Within rev-vdW-DF2, CCHCCHCO adsorbed on Ni(111) is found to have a q$_{ads}$ (Bader) of -1.18 e, a Δφ on adsorption at 0.85 nm² per adsorbate of -0.35 eV and a highest unscaled harmonic adsorbate frequency ω$_{max}$ of 2998 cm⁻¹.

The (10-11) coherent twin boundary in Sc (space group P6$_{3}$/mmc, No. 194) was studied in DFT-r2SCAN (remark: not checked against measurements), where its planar fault energy equals 88.1 mJ/m².

Within harmonic transition-state theory on r2SCAN+rVV10//rev-vdW-DF2, the dissociation step *CH$_{2}$N(CH$_{2}$)NH$_{2}$ → *CH$_{2}$NCH$_{2}$ + *NH$_{2}$ on the (111) facet of Ir (remark: the same calculation in rev-vdW-DF2 missed its lab check on barriers) is found to have a lg(k$_{fwd}$/s⁻¹) at 200 °C of 2.4, a lg(k$_{fwd}$/s⁻¹) at 300 °C of 4.6, a lg(k$_{fwd}$/s⁻¹) at 400 °C of 6.2 and a lg(k$_{rev}$/s⁻¹) at 300 °C, site-normalised, unit coverages of -2.8.

Within DD-RSH-CAM, F in an interstitial position ($\mathrm{F_{i}}$) in AlAs (remark: a lower state may be missing; this method missed its lab check) is found to have a highest thermodynamically stable charge state of 1 e and a lowest stable charge state q of -1 e.

Within DFT-PBEsol, NaCl-type GaN with Y substituting 25% of the cations (zero pressure, one Ga$_{36}$Y$_{12}$N$_{48}$ SQS) (remark: the same calculation in HSE06 missed its lab check) is found to have a theoretical electronic band gap (counting any defect levels) of 1.6 eV.

Within r2SCAN+rVV10 on rescaled rev-vdW-DF2 geometries, Sc in place of one Mo atom 1.1 Å below the Si-terminated tetragonal MoSi2(112) surface (remark: the same calculation in rev-vdW-DF2 missed its lab check on pure metals) is found to have a substitution energy of Sc for Mo relative to bulk Sc and bulk Mo of 0.67 eV and a segregation energy relative to the equivalent site 5.0 Å below the surface (negative if this site is favored) of -1.05 eV.

wurtzite ZnO doped with 8.33% Sr on the cation sites (zero pressure, one Zn$_{44}$Sr$_{4}$O$_{48}$ SQS) was studied in DFT-r2SCAN (remark: not checked against measurements), where its piezoelectrically stiffened longitudinal sound velocity along the c axis equals 6.13 km s⁻¹.

the aqueous cleavage of the Zr-O bond of ZrF3-OZr(OH)3 (a cluster model of ZrO2) by water (3 further explicit waters, in pure water, hydrolysis) was studied in PBE0-D3(BJ)/SMD//B3LYP-D4 (remark: this method missed its lab check; includes the metal's uptake of water; the metal may hold too few waters; forms with a further bridge, which can be much lower, were left out), where its relative Gibbs energy of the pre-reactive complex (25 °C, separated reactants as zero) equals -65.0 kJ mol⁻¹, its ΔG$_{TS}$ relative to the free reactants for Zr–O bond scission at 25 °C equals -16.9 kJ mol⁻¹ and its free energy of the product complex with respect to the isolated reactants at 25 °C equals -53.5 kJ mol⁻¹.

Within r2SCAN+rVV10 on rev-vdW-DF2 geometries, an ordered monolayer of the phosphonic acid C18H39O3P (R-PO(OH)2 → RPO3H* + H*, R = octadecyl, H* on a surface anion) on clean TiO$_{2}$ anatase (101) (3.45 molecules/nm², 2 per cell) (remark: not checked against measurements) is found to have an average reaction energy per adsorbate (uncoated surface and gas as reference, negative = favourable) of -3.81 eV.

Within transition-state theory on HSE06-D3(BJ)//r2SCAN+rVV10 with a CCSD(T) cluster correction, the etch step (*O)2SiF2 + HF(g) + HF(g) → (*O)SiF3 + *OH + HF(g) (HF breaking the Si-O back bond, with a second HF as the proton's relay) on amorphous SiO$_{2}$ with a surface F coverage of 4.1 nm⁻² (fourfold-coordinated Si, initially 1.56/1.58 Å from its F neighbors and 1.60/1.61 Å from its O neighbors, 1.61 Å bond dissociates, 1.45 nm² simulation cell) (remark: r2SCAN+rVV10 missed its lab check on barriers; a lower adsorbed state, with the proton already passed, may exist; one patch of a glass that a learned potential made; one site of one small amorphous model; the surface is metastable, as it has a lower form) is found to have a log base 10 of the per-second reaction rate constant of the adsorbed species at 25 °C of -2.4, a log base 10 of the per-second reaction rate constant of the adsorbed species at 250 °C of 3.6 and a log base 10 of the per-second reaction rate constant of the adsorbed species at 600 °C of 6.7.

Nb(CO) adsorbed on Si-terminated NbSi2(10-12) was studied in r2SCAN+rVV10//rev-vdW-DF2 (remark: the same calculation in rev-vdW-DF2 missed its lab check; the surface itself rearranges), where its formation energy taking Nb(s), CH$_{4}$(g), H$_{2}$O(g) and H$_{2}$(g) as the reference states equals 1.24 eV.

Within transition-state theory on rev-vdW-DF2//r2SCAN+rVV10, the reaction Cl* + H* → HCl(g) (recombinative desorption) at neighbouring atoms of two dimers in one row (Si-Cl and Si-H) on 2×1 (001) face of Si with hydrogen on the spectator sites and one dimer made up of the first atom and one C atom (lateral cell area of 2.36 nm²) (remark: r2SCAN+rVV10 missed its lab check on barriers; a state with two lone dangling bonds may have a lower, spin-polarized form; the saddle may be that of another motion) is found to have a log10 of k in 1/s for the activated step at a temperature of 400 °C of -7.0, a log10 of k in 1/s for the activated step at a temperature of 600 °C of -1.9, a log10 of k in 1/s for the activated step at a temperature of 800 °C of 1.3 and a log10 of k in 1/s for the activated step at a temperature of 1000 °C of 3.4.

Within RPBE//rev-vdW-DF2, the dissociation of adsorbed CCHCHC into adsorbed CHCHC and adsorbed atomic carbon on the Si-terminated (111) surface of C54 TiSi$_{2}$ (remark: the surface itself rearranges; a much lower path may exist) is found to have an E$_{TS}$ − E$_{IS}$, with the adsorbed reactant as initial state of 1.32 eV.

A surface Mo atom (bonded to 10 Mo, and to W of the adsorbate; level with the adsorbate-free surface's top heavy atom) beside the adsorbed product of the step WF5* → WF4* + F* (earlier: WF6 dissociates at its bond to F) on pristine molybdenum (110) substrate (surface concentration Γ = 0.89 nm⁻²) was studied in r2SCAN on r2SCAN+rVV10 geometries (remark: the product may have lower forms), where its net Bader charge of the molybdenum atom in the ground state equals 0.05 e and its QTAIM charge of Mo in the presence of the core hole, including the hole's charge equals -0.44 e.

gaseous SiF(NH2)3 (name: triaminofluorosilane) was studied in ωB97X-D3(BJ), where its Hirshfeld partial charge on silicon equals 0.50 e, its Hirshfeld partial charge on fluorine equals -0.22 e, its algebraically smallest sum of Hirshfeld atomic charges over one amido ligand equals -0.10 e and its most positive Hirshfeld (stockholder) charge on any NH₂ ligand equals -0.08 e.

the pre-reaction complex of the gas-phase protolysis ScCl$_{3}$ + HCOOH → Sc(HCOO)Cl$_{2}$ + HCl (spin multiplicity 1) was studied in ωB97X-D3(BJ), where its scandium–chlorine distance for the bond that the reaction cleaves equals 2.36 angstrom, its Mayer bond order for the scandium–chlorine bond that undergoes cleavage in the reaction equals 0.83, its hydrogen–oxygen distance for the bond that the reaction cleaves equals 1.00 angstrom, its Mayer bond order for the hydrogen–oxygen bond that undergoes cleavage in the reaction equals 0.85, its Sc–O separation for the bond created by the reaction equals 2.11 angstrom and its Mayer bond order of the new Sc–O bond made by the reaction equals 0.36.

the isolated neutral Na–Tc diatomic system (lowest-energy electronic solution found, vs. two non-interacting atoms) was studied in scalar-relativistic LDA (remark: not checked against measurements), where its interaction energy ΔE$_{int}$ at 0.5 Å equals 938.1 eV, its interaction energy ΔE$_{int}$ at 0.6 Å equals 513.1 eV, its interaction energy ΔE$_{int}$ at 0.7 Å equals 300.1 eV, its interaction energy ΔE$_{int}$ at 0.8 Å equals 188.0 eV, its interaction energy ΔE$_{int}$ at 0.9 Å equals 122.1 eV and its interaction energy ΔE$_{int}$ at 1 Å equals 80.18 eV.

A C atom (in C2F3O2; bonded to 3 F and C) of the adsorbed product of the step OH* + CF3COOH → O2CCF3* + H2O on hydroxyl-terminated wurtzite ZnO(0001) with bridging OH at a surface density of 5.6 nm⁻² (surface concentration Γ = 0.92 nm⁻²) was studied in HSE06 ΔSCF on r2SCAN+rVV10 geometries (remark: not checked against measurements; the slab has an unscreened polarization field; the product may have lower forms; less sure, as electrons probably drifted into a level that the hole pulls down), where its chemical shift ΔE$_{b}$ of the carbon 1s binding energy relative to carbon bonded to 3 fluorine atoms and to carbon in CF$_{3}$COOH vapour equals -2.97 eV.

Within ωB97M-V//ωB97X-D3(BJ), gaseous C5F9 (SMILES F[C]1C(F)(F)C(F)(F)C(F)(F)C1(F)F) (remark: not checked against measurements) is found to have an ionization energy (adiabatic) of 10.03 eV.

A C atom (in C6H18HfN3; bonded to 3 H and N; one of 6 alike) of the adsorbed product of the step Ge-H* + Hf(NMe2)4 → Ge-Hf(NMe2)3* + HNMe2 on Ge(100)-(2×1) with two H atoms per dimer, one at each end (surface concentration Γ = 0.78 nm⁻²) was studied in PBEsol ΔSCF on r2SCAN+rVV10 geometries (remark: not checked against measurements; the product may have lower forms), where its C 1s binding energy shift relative to C bonded to 3 H and one N in gas-phase TDMAH equals -0.12 eV.

A C-for-N substitution (CN) in AlN (ground-state configuration in each charge state) was studied in DD-r2SCAN (remark: not checked against measurements), where its relaxation volume of the defect with charge +1, electron chemical potential at the VBM equals 4.8 Å^3, its relaxation volume of the defect with charge +1, electron chemical potential at the CBM equals 11.8 Å^3, its formation energy shift per percent of tensile biaxial (001) strain, q = +1, at E$_{F}$ = E$_{V}$ equals -34 meV/%, its strain derivative of the defect formation energy for uniaxial stress along [100] (tensile strain positive), charge state +1, E$_{F}$ at the VBM, minimum over defect orientations equals -34 meV/% and its max. dE_f/dε over orientations (uniaxial stress ∥ [100], tensile ε > 0, q = +1, E$_{F}$ = E$_{VBM}$) equals 31 meV/%.

Within r2SCAN (VASP), Ga on Ru's site at the intrinsic stacking fault on (111) in Ru (space group Fm-3m) is found to have a relaxation volume far from the fault of 1.3 Å^3.

Within CCSD(T)//ωB97X-D3(BJ), the gas-phase ion-pair formation e⁻ + ScH(NHMe)2 → ScH(NHMe)⁻ + NHMe⁺ (rearranged) + e⁻ (remark: not checked against measurements; spin-contaminated) is found to have a thermodynamic threshold energy at 0 K of 9.42 eV.

Within PBEsol ΔSCF on r2SCAN+rVV10 geometries, a C atom (in C6H16NSi; bonded to 3 H and C; one of 4 alike) of reacted SiH3(NiPr2) (split into C6H16NSi (on Al and O) and H (on Al)) on clean (0001) face of Al$_{2}$O$_{3}$ in the alpha phase (surface concentration Γ = 0.73 nm⁻²) (remark: its lab check passed, but had no case like this; other products may be lower) is found to have a C 1s core ionization energy (relative to the vacuum level of the surface with no adsorbate, calibrated using one experimental peak) of 289.96 eV.

the gas-phase reaction [AlH2(vinyl)]2 → 2 AlH2(vinyl) was studied in a collision-limit estimate on ωB97M-V//PBE0-D3(BJ) (remark: not checked against measurements), where its upper limit of log10 k∞ (k∞ in s⁻¹) at 200 °C equals 4.9, its upper limit of log10 k∞ (k∞ in s⁻¹) at 300 °C equals 7.5 and its upper limit of log10 k∞ (k∞ in s⁻¹) at 400 °C equals 9.2.

A Zn atom (neighbours O at 1.90, 1.95, 1.95 and 2.06 Å; nearest metal In at 2.99 Å) in amorphous 5:1:3 indium-gallium-zinc oxide (defect-free, melt-quenched sample 3) was studied in r2SCAN ΔSCF (remark: not checked against measurements; a learned potential made the glass), where its ΔE$_{B}$(Zn 2p) with respect to the pristine-film Zn average equals -0.13 eV.

Within HSE06 on r2SCAN geometries, an O atom (bonded to 1 In, 2 Ga and 1 Zn; 3.62 Å from the defect) at interstitial H (charge +1; as a hydroxyl; nearest metals In at 2.6 Å, Ga at 2.6 Å, In at 3.0 Å, Ga at 3.0 Å and Zn at 3.5 Å) in amorphous InGaZnO4 of low density (5.53 g/cm³) (remark: such values missed their lab check; a learned potential made the glass; includes a lasting rearrangement of the glass) is found to have a ¹⁷O QCC (C_Q) of -3.53 MHz.

the gas-phase ion-pair formation e⁻ + BCl(OH)2 → BCl(OH)⁺ + OH⁻ + e⁻ was studied in ωB97M-V//ωB97X-D3(BJ) (remark: not checked against measurements), where its thermodynamic threshold energy at 0 K equals 11.56 eV.

gaseous GeMe3(CH2Ph)⁺ (doublet, cation of: (benzyl)trimethylgermane) was studied in ωB97X-D3(BJ), where its highest Hirshfeld spin density on any one methyl ligand equals 0.04 and its Hirshfeld spin population on the benzyl ligand equals 0.83.

Within rev-vdW-DF2, solid Ti(C9H15N2)(C5H4tBu)Cl2 (C9H15N2 has SMILES CC(C)c1cc(C(C)C)[n-]n1) (molecular crystal, sp. gr. C2/c, Z(primitive) = 4) is found to have a shortest non-bonded Ti...C distance between molecules of 4.18 angstrom.

Within ωB97M-V/SMD//B3LYP-D4, the first intermediate in the aqueous cleavage of the Si-Si bond of Si(SiH3)2(OH)-SiH3 (a cluster model of silicon) by F⁻ with NH4⁺ (3 further explicit waters, etchant at 1 mol/L, its parts already together, associative path; at this point: adduct) is found to have a WBI(Si–Si_leaving) of 0.96, an IAO charge on the central Si atom of 0.52 e, an IAO atomic charge on the departing Si atom of 0.37 e and a new-bond Si–F Wiberg index of 0.16.

Within DFT-HSE06, a N-for-O substitution (NO) in o-HfO$_{2}$ (space group Pca2$_{1}$, No. 29) (charge 0, spin 1/2, on the O site with 3 Hf at a mean 2.10 Å, about C1 symmetry, nucleus: Hf with 6 O at 2.04 to 2.23 Å and 1 N at 2.18 Å, 2.18 Å from the atom with the most spin) (remark: the electron may be partly the host's own) is found to have a net spin within the atom's Voronoi cell of -0.005 electrons, a s-orbital spin population in the atom's PAW sphere of -0.001 electrons and an atomic d spin population ρ$_{d}$ (PAW sphere) of -0.008 electrons.